Computed values

Formula  Symmetry  Case  Method  Remark  Result
(110) AuPdZn2 surface  Fm-3m  4.4 Å film  r2SCAN  -  γ_surf 1.09 J/m^2
Ga2AlAs3  Imm2  -  r2SCAN  -  volume 22.8 Å³/atom
(010) ordered Hf0.5Ti0.5Ge surface  Amm2  3.8 Å film  LDA  doubtful: it includes the strain energy of another functional's geometry  γ_surf 2.05 J/m^2
(11-20) ordered In0.2Ga0.4Al0.4P surface  R3m  5.9 Å film  vdW-DF2  -  E_vac − E_VBM 5.59 eV